Calculated properties

[r2SCAN+rVV10 with HSE06 band edges] cubic Rb2S(111)/cubic K2Se(111) junction: valence band offset ΔE_v (positive if lower in K2Se) = -0.141 eV, conduction band offset ΔE_c (positive if lower in K2Se) = -0.141 eV